Q: What does B3LYP-D4/C-PCM give for the aqueous cleavage of the Ga-P bond of Ga(OH)2(H2O)-PH2 (a cluster model of GaP) by HCl (3 further explicit waters, etchant at 1 mol/L, its parts already together, a path on which the metal first binds the new group) (remark: this method missed its lab check; the metal has fewer neighbors than in many solids, so may react far more easily than its film; the metal may hold too few waters; ωB97M-V's barriers on metals are below measured ones)?
A: The Gibbs energy rise at 25 °C (between the two points that set ωB97M-V's barrier) is 63.1 kJ/mol.

Q: What does a collision-limit estimate on CCSD(T)//PBE0-D3(BJ) give for the gas-phase reaction As(SiH3)3 → As(SiH3)2 + SiH3 (remark: not checked against measurements)?
A: The log10 of an upper bound on the high-pressure rate constant in s⁻¹ (200 °C) is -12.4, the log10 of an upper bound on the high-pressure rate constant in s⁻¹ (300 °C) is -7.0 and the log10 of an upper bound on the high-pressure rate constant in s⁻¹ (400 °C) is -3.2.

Q: What does r2SCAN-D4/SMD//B3LYP-D4 give for the aqueous cleavage of the Si-Si bond of Si(SiH3)(PH2)(OH)-SiH3 (a cluster model of silicon with phosphorus) by F⁻ (3 further explicit waters, etchant at 1 mol/L, an alternative to the lowest path found, associative path) (remark: this method missed its lab check)?
A: The Gibbs energy barrier at 25 °C (largest rise from the reactants or any minimum reached first) is 70.8 kJ/mol.

Q: What does RPBE//r2SCAN+rVV10 give for the reaction Zn* + F* + SiI4(g) → ZnI* + SiFI3(g) at a top Zn atom (originally bonded to 5 F) on ZnF₂(110) surface (periodic surface cell, 1.65 nm² in area) (remark: not checked against measurements)?
A: The reaction energy of the ligand's uptake is -0.68 eV.

Q: What does r2SCAN+rVV10 give for the reaction Hf(NMe2)4 → C8H23HfN4* + H* (by C-H scission; Hf(NMe2)4 = tetrakis(dimethylamido)hafnium) at a full inhibitor layer of methoxytrimethylsilane (bound by SiMe3(OMe) → SiC4H11O* + ½ H2; 2.7 per nm²) on bare W(110) (1.48 nm² cell) (remark: not checked against measurements)?
A: The reaction energy (from the separated reactants to the adsorbed products) is 0.10 eV.

Task: estimate the transition-state theory on PBEsol with r2SCAN+rVV10's prefactor result for a single Ir adatom at an Ta-substituted A-type step of Ir(111), with every second edge atom replaced by Ta (remark: the same calculation in r2SCAN+rVV10 missed its lab check on barriers; the added element's arrangement is assumed).
Answer: rate per path of descending the step by a hop (25 °C) 33 s⁻¹, rate per path of descending the step by a hop (100 °C) 5100 s⁻¹, rate per path of descending the step by a hop (250 °C) 1.5e+06 s⁻¹ and rate per path of descending the step by a hop (400 °C) 3.7e+07 s⁻¹

Q: What does transition-state theory on optB88-vdW//r2SCAN+rVV10 give for tricarbonyl(2,3-dimethylbutadiene)ruthenium adsorbed on a full inhibitor layer of 3-hexyne (bound by hexyne → C6H9* + ½ H2; 2.7 per nm²) on clean copper (111) surface (1.48 nm² of surface per supercell) (remark: not checked against measurements; with estimated vibrations)?
A: The log10 of the rate constant of molecular desorption in s⁻¹ (150 °C) is 10.6 and the log10 of the rate constant of molecular desorption in s⁻¹ (250 °C) is 12.1.

Task: estimate the RPBE//rev-vdW-DF2 result for the reaction Mo((CH3)3CN)(N(CH3)2)2* → Mo(N(CH3)2)2* + (CH3)3CN* on Mo(321) (remark: this method puts whole depositions too far uphill).
Answer: reaction energy (each species adsorbed separately) -1.13 eV

Q: What does harmonic transition-state theory on rev-vdW-DF2 give for the elementary step CHC(C)C(CH₃)CO* + * → CCC(CH₃)CO* + CH* on Ru(101̄5) (remark: this method missed its lab check on barriers)?
A: The log10 of the forward rate constant in s⁻¹ (200 °C) is 0.1, the log10 of the forward rate constant in s⁻¹ (300 °C) is 2.3, the log10 of the forward rate constant in s⁻¹ (400 °C) is 3.8 and the log10 of the backward rate constant in s⁻¹ (300 °C, per site at unit coverages) is -1.4.

Q: What does r2SCAN+rVV10 give for a slab model of the orthorhombic Pca21 ZrO₂ (101) surface (free-standing, 8 cation layers) (1 by 2 cell, polar axis c, positive face gains 3 F⁻ and negative face has as many O swapped out for F per 74 Å² cell) (remark: not checked against measurements)?
A: The mean bond length of O bound to 3 cations (at the polarization's positive face) is 2.15 Å and the mean Bader charge of O bound to 3 cations (at the polarization's positive face) is -1.31 e.

Q: What does ωB97X-D3(BJ) give for the product complex of the vapor-phase ligand redistribution SnCl₄ + AlH₃ → SnHCl₃ + AlH₂Cl (multiplicity = 1)?
A: The entropy at 298 K and 1 bar relative to the separated reactants is -122.1 J/(mol K), the Cl-Al distance (additional bond between the two reactants) is 2.39 Å, the Cl-Al Mayer bond order (additional bond between the two reactants) is 0.50 and the total Hirshfeld charge on the first reactant's atoms is -0.01 e.

Q: What does r2SCAN give for atomic Si adsorbed on the Rh/Si-terminated (101) facet of RhSi (structure type MnP) (lowest-energy surface reconstruction found within the (1×1) cell) (remark: not checked against measurements; a lower path may exist)?
A: The Vineyard attempt frequency (across [010]) is 3.7 THz and the magnitude of the saddle's imaginary frequency (across [010]) is 3.0 THz.

Task: estimate the PBEsol result for wurtzite Al0.75Sc0.25N with B on 8.33% of the cation sites ((0001) film at +1% biaxial strain, one quasi-random Al32Sc12B4N48 cell, uniform polarization reversal through the layered hexagonal structure) (remark: the same calculation in r2SCAN+rVV10 missed its lab check; real films switch at far lower fields).
Answer: intrinsic coercive field from the path's steepest slope (forward) 14.7 MV/cm and intrinsic coercive field from the path's steepest slope (backward) 17.0 MV/cm

Q: What does HSE06 give for an oxygen divacancy in alpha-aluminium oxide [R3̄c, no. 167] (charge +1, spin 1/2, about Ci symmetry, nucleus: O with 4 Al at 1.87 to 1.96 Å, 3.22 Å from the atom with the most spin, mean of 2 alike)?
A: The net p spin on the atom (in its PAW sphere) is 0.013 electrons.

Q: What does HSE06 on r2SCAN geometries give for an O atom (bonded to 3 Ga; 3.04 Å from the defect) at an O vacancy (charge +2; the missing O was bonded to 2 In and 1 Ga; nearest metals In at 2.3 Å, In at 2.4 Å, Ga at 2.6 Å, Zn at 3.4 Å and Ga at 3.5 Å) in amorphous In-Ga-Zn oxide (In:Ga:Zn = 3:1:2) (remark: such values missed their lab check; a learned potential made the glass)?
A: The quadrupole coupling C_Q of ¹⁷O is 6.71 MHz.

Task: estimate the PBE0-D3(BJ) result for the gas-phase reaction CH3NHCH2CH2N(CH3)CH3 → CH3NHCHCH2 + HN(CH3)2 (remark: the same calculation in ωB97M-V missed its lab check on main-group barriers).
Answer: activation enthalpy at 298 K (one step) 253.4 kJ/mol and activation entropy at 298 K and 1 bar (one step) -6 J/(mol K)

Q: What does rev-vdW-DF2//r2SCAN+rVV10 give for BuPO3H2 adsorbed on Si(100)-(2×1), with one OH and one H on each dimer, and every OH on the same side of the row (molecularly adsorbed at 0.42 per nm²) (remark: not checked against measurements)?
A: The adsorption energy (negative if bound) is -1.13 eV.

Task: estimate the PBEsol on r2SCAN geometries result for Cu interstitial at the (111) intrinsic stacking fault in aluminium arsenide (AlAs) [F4̄3m, no. 216] (q = +1) (remark: not checked against measurements).
Answer: segregation energy (on the lowest site in the fault, negative if bound, from the side of the polar fault on which the guest's energy is lower) 0.123 eV and segregation energy (on the lowest site near the fault, negative if bound, from the side of the polar fault on which the guest's energy is lower) -0.005 eV

Task: estimate the rev-vdW-DF2 result for B–N bond cleavage in adsorbed BN, leaving B* and N*, on Al₃Ti(110) with Al termination (remark: not checked against measurements; the surface itself rearranges).
Answer: reaction energy (each species adsorbed separately) 0.74 eV

Q: What does LDA give for 3L MoSe₂ (AbA CaC AbA) (stacking written from the bottom layer up, anion sites capitalized, field-effect doping with two symmetric gates, 300 K electronic temperature, no relaxation upon doping) (remark: not checked against measurements; rough if the carriers fill a light pocket)?
A: The Fermi level minus the valence band maximum with 3×10¹³ holes per cm² is -68 meV, the Fermi level minus the valence band maximum with 1×10¹³ holes per cm² is -9 meV, the Fermi level minus the valence band maximum with 0.3×10¹³ holes per cm² is 31 meV, the Fermi level minus the conduction band minimum with 0.3×10¹³ electrons per cm² is -67 meV, the Fermi level minus the conduction band minimum with 1×10¹³ electrons per cm² is -33 meV and the Fermi level minus the conduction band minimum with 3×10¹³ electrons per cm² is 2 meV.

Q: What does r2SCAN with half a core hole give for an O atom (neighbours Ga at 1.84 Å (which has 4 O), Ga at 1.87 Å (4 O), Zn at 2.01 Å (5 O)) in amorphous 1:3:6 indium-gallium-zinc oxide (undefected host, quenched structure no. 1, broadening width 1 eV, energies corrected to reproduce the experimental peak in ZnO) (remark: not checked against measurements; a learned potential made the glass)?
A: The peak cross-section of the O K-edge absorption (1st of 3 peaks) is 0.87 Mb, the peak cross-section of the O K-edge absorption (2nd of 3 peaks) is 1.21 Mb and the peak cross-section of the O K-edge absorption (3rd of 3 peaks) is 0.59 Mb.

Task: estimate the r2SCAN result for non-defect O atom near the interface of a-InGa₃Zn₂O₈ with an a-HfO₂ overlayer (6.3 Å into the amorphous InGa3Zn2O8 from interface 1, total charge +1, reaction: O-H → H on another O, sought towards the channel's middle) (remark: one path at one site in one model; not checked against measurements).
Answer: forward barrier 0.04 eV, reverse barrier 0.05 eV and reaction energy (final less initial state) -0.01 eV

Q: What does PBEsol ΔSCF on r2SCAN+rVV10 geometries give for a C atom (in C2H6Si; bonded to 3 H and Si; one of 2 alike) of the adsorbed product of the step O-SiMe2(NMe2)* + H → O-SiMe2* + HNMe2 (earlier: SiMe2(NMe2)2 binds at O-H and loses NMe2 as HNMe2) on α-cristobalite SiO₂(101) with 4.9 Q³ silanols/nm² (θ = 0.61 nm⁻²) (remark: its lab check passed, but had no case like this; the product may have lower forms)?
A: The core-level C 1s binding energy (from the vacuum level of the adsorbate-free surface, calibrated to one measured line) is 290.06 eV.

Q: What does LC-ωPBE-D3(BJ)/SMD//B3LYP-D4 give for the aqueous cleavage of the Si-O bond of Si(CH2SiH3)(OH)2-OSiH3 (a cluster model of a low-k film or a silane's monolayer) by HF2⁻ (microsolvated by 3 extra waters, 1 mol/L etchant, associative route) (remark: this method missed its lab check; a lower path may exist)?
A: The Gibbs energy barrier at 25 °C (largest rise from the reactants or any minimum reached first) is 80.2 kJ/mol and the log10 of the Eyring rate per bond in s⁻¹ (25 °C, 1 mol/L of etchant) is -1.3.

Q: What does a collision-limit estimate on r2SCAN-D4//PBE0-D3(BJ) give for the gas-phase reaction Zr(hmds)(OMe)3 → Zr(OMe)3 + hmds (hmds: bis(trimethylsilyl)amido) (remark: not checked against measurements)?
A: The log10 of an upper bound on the high-pressure rate constant in s⁻¹ (200 °C) is -25.1, the log10 of an upper bound on the high-pressure rate constant in s⁻¹ (300 °C) is -16.9 and the log10 of an upper bound on the high-pressure rate constant in s⁻¹ (400 °C) is -11.2.

Task: estimate the ωB97M-V//ωB97X-D3(BJ) result for the gas-phase insertion AlH(CH3)2 + SiF2 → AlH(SiF2CH3)(CH3).
Answer: reaction enthalpy at 298 K -113.8 kJ/mol, Gibbs energy of reaction at 100 °C and 1 bar -57.7 kJ/mol, Gibbs energy of reaction at 200 °C and 1 bar -42.4 kJ/mol, Gibbs energy of reaction at 300 °C and 1 bar -27.2 kJ/mol and Gibbs energy of reaction at 400 °C and 1 bar -12.1 kJ/mol

Task: estimate the PBEsol on HSE06 geometries result for an aluminum monovacancy in wurtzite aluminium nitride [P6₃mc, no. 186] (charge -2, spin 1/2, about Cs symmetry, nucleus: Al with 4 N at 1.86 to 1.90 Å, 1.88 Å from the atom with the most spin) (remark: the isotropic part lacks core polarization).
Answer: isotropic ²⁷Al hyperfine coupling a -18.7 MHz and axial ²⁷Al hyperfine coupling b (A∥ = a + 2b) 0.85 MHz

Task: estimate the r2SCAN result for a Zn atom (bonded to 4 O and 1 H; to 4 O without the defect; 1.97 Å from the defect) at interstitial H (charge -1; as H on metal; nearest metals Ga at 1.8 Å, Zn at 1.8 Å, Zn at 2.0 Å, Ga at 2.7 Å and In at 3.5 Å) in a-InGaZnO₄ obtained at a quenching rate of 270 K ps⁻¹ (remark: such values missed their lab check; a learned potential made the glass; usually not the lowest form at this charge).
Answer: quadrupole coupling C_Q of ⁶⁷Zn 7.6 MHz and field-gradient asymmetry η 0.34

Q: What does harmonic transition-state theory on RPBE//rev-vdW-DF2 give for the bond-breaking step that turns adsorbed CHOH into adsorbed COH plus hydrogen adatom on Co/Si-terminated CoSi(100)?
A: The log10 of the forward rate constant in s⁻¹ (200 °C) is 5.9, the log10 of the forward rate constant in s⁻¹ (300 °C) is 7.2, the log10 of the forward rate constant in s⁻¹ (400 °C) is 8.1 and the log10 of the backward rate constant in s⁻¹ (300 °C, per site at unit coverages) is 10.2.

Task: estimate the HISS result for a-HfO₂/a-InGaZnO₄ interface with a nearby oxygen vacancy (depth in a-InGaZnO₄ = 1.0 Å, relative to interface 1) (remark: one site in one model; shallow levels aren't counted; includes a wider rearrangement of the stack; a lower structure may be missing).
Answer: stable charge across the gap of amorphous InGaZnO4 2 e

Q: What does ωB97M-V//ωB97X-D3(BJ) give for the unimolecular decomposition of NClBr₂(g) to NClBr(g) and Br(g) (remark: not checked against measurements)?
A: The bond dissociation energy at 0 K is 1.03 eV.

Q: What does LAK ΔSCF on r2SCAN geometries give for an O atom (bonded to 1 Hf at 2.09 Å and 2 W at 2.09 to 2.14 Å; 1.4 Å outside the electrode's outer plane that the polarization points away from) in a stack of W(001)/o-Hf₀.₅Zr₀.₅O₂/W(001) capacitor with an excess of 6.0 O/nm² (remark: atoms' shifts narrowly missed their lab check; one small model of the interface; the stack has a lower, rebuilt form; the oxide's binding energies are probably too high)?
A: The core-level O 1s binding energy (from the Fermi level, calibrated to one measured line) is 530.22 eV.